Calculated properties

Task: estimate the r2SCAN result for copper interstitial at the Ga-core 30-degree Shockley partial in GaP (gallium phosphide) (F-43m) (Burgers vector 1/6⟨112⟩, line along ⟨110⟩, glide plane (111), core structure: glide set, with its core atoms paired along the line, one defect per 15.4 Å of line) (remark: this method missed its lab check in Si; includes the potential of a charged line, which depends on the cell).
Answer: E_b to the dislocation (q = +1, E_b > 0 attractive) 0.70 eV and E_b to the dislocation (q = -1, E_b > 0 attractive) 1.33 eV

Q: What does dielectric-dependent r2SCAN hybrid on r2SCAN geometries give for Ag_Ge at the perfect screw dislocation in Ge (germanium) (Fd-3m) (Burgers vector 1/2⟨110⟩, line along ⟨110⟩, core structure: glide set, reconstructed with a double period, one defect per 16.1 Å of line) (remark: the same calculation in r2SCAN missed its lab check in Si; an electronic state is unsure)?
A: The E_b to the dislocation (q = -1, E_b > 0 attractive) is 1.45 eV.

Task: estimate the r2SCAN result for B_Ga at an a-type edge threading dislocation in GaN (gallium nitride) (P6_3mc) (Burgers vector 1/3⟨11-20⟩, line along [0001], glide plane (1-100), core structure: 5/7 ring, one defect per 10.4 Å of line) (remark: this method missed its lab check in Si).
Answer: E_b to the dislocation (q = 0, E_b > 0 attractive) 2.74 eV

Q: What does r2SCAN give for Ta_Si at an a-type edge threading dislocation in SiC (silicon carbide) (P6_3mc) (4H, Burgers vector b = 1/3⟨11-20⟩, dislocation line ∥ [0001], (1-100) glide plane, most stable core found, one defect every 10.1 Å along the dislocation) (remark: this method missed its lab check in Si; may not be converged with the cell's size; a better reconstructed core would probably bind less)?
A: The E_b to the dislocation (E_b > 0 attractive), E_F − E_VBM = 0.69 eV is 3.10 eV and the E_b to the dislocation (E_b > 0 attractive), E_F − E_VBM = 1.38 eV is 3.63 eV.

Task: estimate the HSE06 on r2SCAN geometries result for beryllium interstitial at the Ga-core 90-degree Shockley partial in GaSb (gallium antimonide) (F-43m) (Burgers vector 1/6⟨112⟩, line along ⟨110⟩, glide plane (111), core structure: glide set, with the double-period reconstruction, one defect per 17.3 Å of line) (remark: the same calculation in r2SCAN missed its lab check in Si; the core shifts or is rebuilt, so it depends on the defects' spacing; an electronic state is unsure).
Answer: E_b to the dislocation (E_b > 0 attractive), E_F − E_VBM = 0.1 eV 1.02 eV and E_b to the dislocation (E_b > 0 attractive), E_F − E_VBM = 0.68 eV 0.61 eV

Q: What does HSE06 on r2SCAN geometries give for Si-site Cr impurity at the Frank partial bounding an extrinsic stacking fault in Si (silicon) (Fd-3m) (Burgers vector 1/3⟨111⟩, line along ⟨110⟩, fault plane (111), core structure: 5/7 ring, with every atom fourfold, one defect per 15.4 Å of line) (remark: the same calculation in r2SCAN missed its lab check)?
A: The E_b to the dislocation (E_b > 0 attractive), E_F − E_VBM = 0.19 eV is 1.72 eV and the E_b to the dislocation (E_b > 0 attractive), E_F − E_VBM = 0.8 eV is 1.87 eV.

Task: estimate the RPBE on PBEsol geometries result for Pd on Ta's site at the 1/2⟨111⟩ 71° mixed dislocation in Ta (Im-3m) (Burgers vector 1/2⟨111⟩, line along ⟨111⟩, glide plane (110), one defect per 8.5 Å of line) (remark: the same calculation in r2SCAN missed its lab check).
Answer: defect–dislocation binding energy, positive for attraction 0.36 eV

Task: estimate the r2SCAN result for O_N at an a-type edge threading dislocation in AlN (aluminum nitride) (P6_3mc) (Burgers vector 1/3⟨11-20⟩, line along [0001], glide plane (1-100), core structure: 4 ring, one defect per 10.0 Å of line) (remark: this method missed its lab check in Si; the clean core has a lower form, which was corrected for).
Answer: E_b to the dislocation (E_b > 0 attractive), E_F − E_VBM = 0.56 eV 1.35 eV and E_b to the dislocation (E_b > 0 attractive), E_F − E_VBM = 3.09 eV 1.89 eV

Q: What does dielectric-dependent r2SCAN hybrid on r2SCAN geometries give for the Al vacancy at the Al core of the 90° Shockley partial in AlAs (F-43m) (Burgers vector 1/6⟨112⟩, line along ⟨110⟩, glide plane (111), core structure: glide set, with the double-period reconstruction, one defect per 16.1 Å of line) (remark: the same calculation in r2SCAN missed its lab check in Si; includes the potential of a charged line, which depends on the cell)?
A: The binding energy to the dislocation (positive = attractive) for a mid-gap Fermi level, charge state +1 at the core and -2 in the bulk is 3.45 eV.

Task: estimate the r2SCAN result for Al on In's site at the In core of the 30° Shockley partial in InP (F-43m) (Burgers vector 1/6⟨112⟩, line along ⟨110⟩, glide plane (111), core structure: glide set, with its core atoms paired along the line, one defect per 16.7 Å of line) (remark: this method missed its lab check in Si).
Answer: E_b to the dislocation (E_b > 0 attractive), E_F − E_VBM = 0.56 eV 0.16 eV and E_b to the dislocation (E_b > 0 attractive), E_F − E_VBM = 1.01 eV 0.13 eV

Task: estimate the dielectric-dependent r2SCAN hybrid on r2SCAN geometries result for Be on Ga's site at the As core of the Frank partial of vacancy type in GaAs (F-43m) (Burgers vector 1/3⟨111⟩, line along ⟨110⟩, fault plane (111), lowest core structure found, one defect per 16.0 Å of line) (remark: the same calculation in r2SCAN missed its lab check in Si; includes the potential of a charged line, which depends on the cell).
Answer: E_b to the dislocation (q = -1, E_b > 0 attractive) 0.05 eV

Q: What does PBEsol give for Y on Ir's site at the 1/2⟨110⟩ edge dislocation in Ir (Fm-3m) (Burgers vector 1/2⟨110⟩, line along ⟨112⟩, glide plane (111), one defect per 9.4 Å of line) (remark: the same calculation in r2SCAN missed its lab check in other metals)?
A: The defect–dislocation binding energy, positive for attraction is 3.40 eV.

Task: estimate the r2SCAN on PBEsol geometries result for P solute substituting for Au at the 60° dislocation with Burgers vector 1/2⟨110⟩ in Au (gold) (Fm-3m) (b = 1/2⟨110⟩, line direction ⟨110⟩, slip plane (111), defect spacing of 8.7 Å along the line) (remark: this method missed its lab check in other metals).
Answer: defect–dislocation binding energy, positive for attraction 0.26 eV

Task: estimate the HSE06 on r2SCAN geometries result for Mn on B's site at the B core of the 30° Shockley partial in BP (F-43m) (Burgers vector 1/6⟨112⟩, line along ⟨110⟩, glide plane (111), core structure: glide set, with its core atoms paired along the line, one defect per 12.8 Å of line) (remark: the same calculation in r2SCAN missed its lab check in Si).
Answer: E_b to the dislocation (E_b > 0 attractive), E_F − E_VBM = 0.16 eV 2.38 eV and E_b to the dislocation (E_b > 0 attractive), E_F − E_VBM = 1.69 eV 1.09 eV

Q: What does dielectric-dependent r2SCAN hybrid on r2SCAN geometries give for In on B's site at the B core of the 30° Shockley partial in BAs (F-43m) (Burgers vector 1/6⟨112⟩, line along ⟨110⟩, glide plane (111), core structure: glide set, with its core atoms paired along the line, one defect per 13.5 Å of line) (remark: the same calculation in r2SCAN missed its lab check in Si)?
A: The E_b to the dislocation (q = 0, E_b > 0 attractive) is 1.15 eV.

Task: estimate the RPBE on PBEsol geometries result for interstitial O at the 1/2⟨110⟩ edge dislocation in Ag (Fm-3m) (Burgers vector 1/2⟨110⟩, line along ⟨112⟩, glide plane (111), one defect per 9.9 Å of line) (remark: the same calculation in r2SCAN missed its lab check).
Answer: defect–dislocation binding energy, positive for attraction 0.33 eV

Q: What does HSE06 on r2SCAN geometries give for sodium on the cadmium sublattice at the Cd-core 30° Shockley partial dislocation in CdTe (cadmium telluride) (F-43m) (Burgers vector 1/6⟨112⟩, line along ⟨110⟩, glide plane (111), core structure: glide set, unreconstructed, one defect per 18.5 Å of line) (remark: the same calculation in r2SCAN missed its lab check in Si; includes the potential of a charged line, which depends on the cell)?
A: The E_b to the dislocation (E_b > 0 attractive), E_F − E_VBM = 0.38 eV is 0.65 eV and the E_b to the dislocation (E_b > 0 attractive), E_F − E_VBM = 1.46 eV is 0.65 eV.

Task: estimate the HSE06 on r2SCAN geometries result for germanium on the aluminum sublattice at the Al-core 30° Shockley partial dislocation in AlSb (aluminum antimonide) (F-43m) (Burgers vector 1/6⟨112⟩, line along ⟨110⟩, glide plane (111), core structure: glide set, with its core atoms paired along the line, one defect per 17.5 Å of line) (remark: the same calculation in r2SCAN missed its lab check in Si; includes the potential of a charged line, which depends on the cell).
Answer: E_b to the dislocation (E_b > 0 attractive), E_F − E_VBM = 0.28 eV 0.90 eV and E_b to the dislocation (E_b > 0 attractive), E_F − E_VBM = 1.35 eV 0.73 eV

Task: estimate the r2SCAN on PBEsol geometries result for F interstitial at the 1/2⟨111⟩ 71° mixed dislocation in Nb (niobium) (Im-3m) (b = 1/2⟨111⟩, line direction ⟨111⟩, slip plane (110), defect spacing of 8.5 Å along the line) (remark: this method missed its lab check in other metals).
Answer: defect–dislocation binding energy, positive for attraction 0.49 eV